DFT results

A surface N atom (bonded to 2 Ta, and to Si of the adsorbate; 0.9 Å above the adsorbate-free surface's top heavy atom) beside reacted SiH3 (split into SiH (on N and Ta) and 2 × H (on Ta)) on bare cubic TaN(100), distorted (coverage 0.65 per nm²) was studied in r2SCAN+rVV10 (remark: the thin slab distorts; the surface is metastable, as it has a lower form; other products may be lower), where its nitrogen–tantalum bond length equals 2.00 Å and its nitrogen–silicon bond distance to the adsorbate equals 1.77 Å.